Within DFT-r2SCAN, an O atom (bonded to 2 In and 2 Zn; 3.56 Å from the defect) at an O vacancy holding one H (charge +1; as H on metal; the missing O was bonded to 1 In, 1 Ga and 1 Zn; nearest metals Ga at 1.7 Å, Zn at 1.9 Å, In at 2.9 Å, Zn at 3.5 Å and Ga at 3.5 Å) in a-InGaZnO (In:Ga:Zn = 1:2:1) (remark: such values missed their lab check; a learned potential made the glass; includes a lasting rearrangement of the glass) is found to have a quadrupole coupling C_Q of ¹⁷O of 1.46 MHz and a field-gradient asymmetry η of 0.57. Within DFT-r2SCAN, GaN:Zn (P6₃mc) with [Zn] = 6.1×10²⁰ cm⁻³ (1.39% of Ga sites) (periodic charge-neutral doping, pristine r2SCAN lattice constants) (remark: the same calculation in HSE06 missed its lab check) is found to have a change from spin-orbit coupling in the optical effective mass (undoped host with as many holes in rigid bands) of 0.0 %. the Zn_Al defect 4.9 Å beneath the Al/Sc-terminated (111) surface of Al3Sc was studied in r²SCAN+rVV10 on rescaled rev-vdW-DF2 geometries (remark: the same calculation in rev-vdW-DF2 missed its lab check on pure metals), where its substitution energy (Zn taken from solid Zn, Al returned to solid Al) equals 0.17 eV. anti-CdI2-type Ta2C (r²SCAN geometry) was studied in PBEsol + Boltzmann transport with a constant mean free path (remark: not checked against measurements), where its transverse orbital magnetoresistance Δρ/ρ (averaged over three axes, with field times mean free path at 100 T nm) equals 2.1 %, its transverse orbital magnetoresistance Δρ/ρ (averaged over three axes, with field times mean free path at 1000 T nm) equals 82 %, its longitudinal orbital magnetoresistance Δρ/ρ (averaged over three axes, with field times mean free path at 100 T nm) equals 1.5 % and its longitudinal orbital magnetoresistance Δρ/ρ (averaged over three axes, with field times mean free path at 1000 T nm) equals 43 %. Within RPBE//rev-vdW-DF2, the reaction CCHCCHC* → CCHC* + CHC* on Ni(111) (remark: not checked against measurements) is found to have a reaction energy (each species adsorbed separately) of 0.51 eV. Within r²SCAN on r²SCAN+rVV10 geometries, an unsupported 8-cation-layer slab model of the (0001) surface of α-Al2O3 (corundum, R-3c) (indices referred to a 4.8 × 4.8 × 13.0 Å cell, 1 × (2 N substituting for 3 O) per 20 Å² surface cell on each side) (remark: not checked against measurements; it may have no barrier to the lower form; only metastable) is found to have a surface energy (mean of both faces, relative to the crystal and free NH3 and H2O at 0 K) of 8.21 J/m2, an energy relative to the bulk α (corundum, R-3c) phase and free NH3 and H2O at 0 K of 1250.7 meV per cation, an energy change from the bare film (per 3 O replaced by 2 N, taking up NH3 and giving off H2O, negative if favorable) of 7.667 eV and a magnitude of the difference between its faces' vacuum levels of 1.21 eV. the Σ5 (210)[001] symmetric tilt grain boundary in fcc Ir (tension normal to the boundary at 0 K, lateral lattice fixed, 30-site bicrystal, minimum width 3.9 Å, boundary spacing 13 Å, 450 eV cutoff) was studied in DFT-r2SCAN (remark: not checked against measurements; a rearranged structure's, as it gave way in part first, so it may depend much on the loading steps; usually a few % past an instability), where its ideal tensile strength (the highest normal stress) equals 31.0 GPa. Within harmonic transition-state theory on optB88-vdW//rev-vdW-DF2, the surface reaction SiH3Cl(ad) → SiH2Cl(ad) + H(ad) on the Si termination of C54-TiSi2(111) in the presence of 10.3 preadsorbed Cl atoms per nm² (surface cell area 1.36 nm²) (remark: the same calculation in rev-vdW-DF2 missed its lab check on clean surfaces' barriers; the surface itself rearranges; the layer rearranges into a lower form than its reference; an adsorbed state may be short-lived; the layer has a lower arrangement that the search missed; counts from the reactant's rearranged layer; the top may be too high, as its layer is in a higher form than the reactant's; may include a further rebuilding of the surface) is found to have a log10 of the backward rate constant in s⁻¹ (300 °C, per site at unit coverages) of -0.6. Within PBEsol (partly with r²SCAN force constants) + T-matrix and Boltzmann transport, a B atom occupying a Mg lattice site (B(Mg)) in MgO (1E20 defects/cm3 of charge -1, B relaxes away from the ideal site, phonon scattering by carriers not included) (remark: the same calculation in r2SCAN missed its lab check on dopants that give free carriers; the defect's scattering is probably a little low) is found to have a mean phonon-defect scattering rate (2 THz) of 1.2 ns⁻¹, a mean phonon-defect scattering rate (3 THz) of 7.6 ns⁻¹, a mean phonon-defect scattering rate (4 THz) of 44 ns⁻¹, a mean phonon-defect scattering rate (6 THz) of 180 ns⁻¹, a mean phonon-defect scattering rate (8 THz) of 160 ns⁻¹ and a mean phonon-defect scattering rate (12 THz) of 210 ns⁻¹. [TeCl2(OH)2(H2O)](aq) (distorted square-pyramidal geometry, singlet state) was studied in ωB97M-V/SMD//B3LYP-D4 with no outer waters, where its HOMO energy equals -9.950 eV, its LUMO energy (may be a diffuse state) equals -0.007 eV, its continuum solvation energy equals -96.9 kJ/mol and its dipole moment equals 7.04 D. Within optB88-vdW//rev-vdW-DF2, CH3N(CH2)CH2CHN(CH2)CH3 on Co/Si-terminated CoSi(100) (remark: the same calculation in rev-vdW-DF2 missed its lab check) is found to have a formation energy (against CH4(g), NH3(g) and H2(g)) of 5.20 eV. Within DFT-r2SCAN, silver interstitial in amorphous Ta4N (starting positions at the largest voids, after relaxation, mean over sites) (remark: not checked against measurements; a learned potential made the glass) is found to have a solution energy (against bulk Ag) of 1.05 eV. Within r²SCAN-D4//PBE0-D3(BJ), the gas-phase reaction ZrEt4 + NH3 → ZrEt3(NH2) + C2H6 (remark: not checked against measurements; the barrier from the reactants' complex may be much higher) is found to have an activation enthalpy at 298 K (one step, from separated reactants) of 5.6 kJ/mol. Within r²SCAN on r²SCAN+rVV10 geometries, a C atom (bonded to 3 H and C; one of 2 alike) of intact adsorbed acetylacetone (enol) on adsorbate-free cubic-phase TaN(100) with structural distortion (0.65 nm⁻² coverage) (remark: the thin slab distorts; the surface is metastable, as it has a lower form; at best metastable, as a reacted form is lower) is found to have a Bader charge of C (ground state) of 0.00 e, a Bader charge of C (with the core hole, counting its charge) of -1.13 e, an adsorbate's gain of Bader electrons with the core hole (which overstates the charge transfer) of 0.44 and a range of the initial-state C 1s shifts over the like atoms (highest less lowest) of 0.32 eV. Within DFT-r2SCAN, charge-compensated Nd-doped tetragonal Hf0.5Zr0.5O2 (P42/nmc) with Nd on 12.5% of cation sites and vacancies on 3.12% of O sites (unstressed, disorder represented by a single Hf14Zr14Nd4O62 quasirandom cell) (remark: not checked against measurements) is found to have a shortest edge of the pseudocubic cell of 5.145 Å, a middle edge of the pseudocubic cell of 5.148 Å and a longest edge of the pseudocubic cell of 5.196 Å. Within scalar-relativistic PBE0, an isolated neutral V–Br atom pair (lowest electronic state found, classical scattering, repulsive part of the potential, vs. center-of-mass energy) (remark: not checked against measurements) is found to have a momentum-transfer cross section (at 100 eV) of 3.96 Å², a momentum-transfer cross section (at 300 eV) of 2.41 Å², a momentum-transfer cross section (at 1000 eV) of 1.22 Å² and a momentum-transfer cross section (at 3000 eV) of 0.603 Å². Ru on Hf's site in monoclinic HfO2 in P21/c (net spin 3 μB at charge +1 and 2 μB at charge 0) was studied in DFT-HSE06 (remark: such values missed their lab check), where its relaxation energy (charge +1, from the geometry of charge 0) equals 0.78 eV, its Huang Rhys factor (charge +1, from the geometry of charge 0) equals 16, its effective phonon energy (charge +1, along the +1/0 configuration coordinate) equals 39 meV, its relaxation energy (charge 0, from the geometry of charge +1) equals 0.83 eV, its Huang Rhys factor (charge 0, from the geometry of charge +1) equals 17 and its effective phonon energy (charge 0, along the +1/0 configuration coordinate) equals 40 meV. the MoO(CH2CHCH2) adsorbate on Mo(110) was studied in RPBE//rev-vdW-DF2 (remark: the same calculation in rev-vdW-DF2 missed its lab check), where its formation energy (against Mo(s), CH4(g), H2O(g) and H2(g)) equals 2.01 eV. An O atom (neighbours In at 2.07 Å (which has 4 O), In at 2.14 Å (6 O), In at 2.17 Å (6 O); 1.89 Å from the defect) at an O vacancy holding one H (charge +1; as H on metal; the missing O was bonded to 3 In; nearest metals In at 2.1 Å, In at 2.1 Å, In at 2.1 Å, Ga at 3.5 Å and In at 3.8 Å) in a-InGaZnO (In:Ga:Zn = 3:1:1) was studied in r²SCAN ΔSCF (remark: not checked against measurements; a learned potential made the glass; without the cell's charged background, about 0.2 eV higher per unit of positive charge), where its core-level O 1s binding-energy shift (relative to its element's mean in the defect-free film) equals -0.16 eV. An O atom (bonded to 1 In and 3 Zn; 3.34 Å from the defect) at an O vacancy (charge +2; the missing O was bonded to 2 In and 1 Zn; nearest metals In at 2.2 Å, In at 2.4 Å, Zn at 2.6 Å, Zn at 3.7 Å and Zn at 3.7 Å) in amorphous InGaZnO4 of low density (5.53 g/cm³) was studied in DFT-r2SCAN (remark: such values missed their lab check; a learned potential made the glass; the sign means little, as η is near 1), where its quadrupole coupling C_Q of ¹⁷O equals -2.79 MHz and its field-gradient asymmetry η equals 0.90. the reaction SiI2CH3* → SiICH3* + I* on Si-terminated tetragonal WSi2(112) was studied in harmonic transition-state theory on optB88-vdW//rev-vdW-DF2 (remark: the same calculation in rev-vdW-DF2 missed its lab check on barriers), where its log10 of the forward rate constant in s⁻¹ (200 °C) equals 8.3, its log10 of the forward rate constant in s⁻¹ (300 °C) equals 9.0, its log10 of the forward rate constant in s⁻¹ (400 °C) equals 9.5 and its log10 of the backward rate constant in s⁻¹ (300 °C, per site at unit coverages) equals 5.7. [Hf(C2H4NO2)2(OH)2(H2O)](aq) (pentagonal bipyramidal, singlet, ligand bound by 2 amine N and 2 carboxyl O; ligand, in any protonation state: glycinate) was studied in ωB97M-V/SMD//B3LYP-D4 with no outer waters, where its HOMO energy equals -10.216 eV, its LUMO energy (may be a diffuse state) equals 0.655 eV, its continuum solvation energy equals -224.0 kJ/mol and its dipole moment equals 12.18 D. a Si dangling bond (backed by two N and one O) near the interface of SiO2 on Si3N4 (0.7 Å into the amorphous Si3N4 from interface 2, Fermi level at the VBM of amorphous Si3N4, against H2 molecules) was studied in DFT-r2SCAN (remark: one site in one model; its depth differs with its charge; not checked against measurements), where its formation energy from the H-passivated site (charge +1) equals 0.48 eV. Within ωB97M-V/SMD//B3LYP-D4, the fourth transition state in the aqueous cleavage of the Si-N bond of Si(NH2)3-NHSi(OH)3 (a cluster model of silicon nitride) by water (3 further explicit waters, in pure water, associative path; at this point: H transfer) is found to have a Si-N Wiberg bond order (bond to the leaving group) of 0.47, an intrinsic atomic orbital charge on the central Si of 1.74 e and an intrinsic atomic orbital charge on the leaving N of -0.96 e.